With DFT-LDA, we obtain for AuInTeSe (space group P1) (remark: doubtful: it includes the strain energy of another functional's geometry) a formation energy per atom of -0.15 eV per atom.
Calculations on YNiRh (space group P-6m2) with BEEF-vdW yield a formation energy per atom of -0.55 eV per atom.
With r2SCAN meta-GGA, we obtain for Rb3KH4 (space group Cmmm) a formation energy per atom of -0.26 eV per atom.
Calculations on ZnPb3O4 (space group Pmm2) with rVV10 yield a formation energy per atom of -1.20 eV per atom.
Calculations on HfTi2S4Se2 (space group P-3m1) with r2SCAN+D3(BJ) yield a formation energy per atom of -1.59 eV per atom.
Calculations on Ag3H2F (space group I4/mmm) with vdW-DF yield a formation energy per atom of -0.24 eV per atom.
Calculations on Hf4C2SbTe (space group P-6m2) with HSE06 hybrid DFT (remark: doubtful: it includes the strain energy of another functional's geometry) yield a formation energy per atom of -0.91 eV per atom.
With DFT (PBEsol), we obtain for CsK2TlF4 (space group Cm) a formation energy per atom of -2.40 eV per atom.
With HSE06 hybrid DFT, we obtain for Y2Cu3Ga (space group Cm) (remark: doubtful: it includes the strain energy of another functional's geometry) a formation energy per atom of -0.40 eV per atom.
Calculations on HfAsP (space group P4/nmm) with r2SCAN meta-GGA yield a formation energy per atom of -0.91 eV per atom.
With r2SCAN+SOC, we obtain for BaGa6 (space group P4/mmm) a formation energy per atom of -0.29 eV per atom.
Calculations on TaNb2WO6 (space group R3) with HSE06 hybrid DFT yield a formation energy per atom of -1.95 eV per atom.
With rMS-RPBEl, we obtain for TaZr2Si3C6 (space group P3m1) a formation energy per atom of 0.00 eV per atom.
Calculations on Rb2CsKAg4Te4 (space group C2/m) with rSCAN (remark: doubtful: it includes the strain energy of another functional's geometry) yield a formation energy per atom of -0.74 eV per atom.
With AM05, we obtain for Pd3RuSi8 (space group Pm-3m) a formation energy per atom of -0.37 eV per atom.
Calculations on BaAs2P (space group C2/m) with r2SCAN meta-GGA yield a formation energy per atom of -0.79 eV per atom.